Calculated properties

compound; space group; case; theory; remark; result
Cs2PdHgCl6; I4/mmm; (100) surface, 14.8 Å film; HSE03; -; calculated direct band gap 2.545 eV
Zr4SiC2P; P-6m2; (11-20) surface, 5.0 Å film; r²SCAN+SOC; doubtful: it includes the strain energy of another functional's geometry; γ_surf 2.15 J m⁻²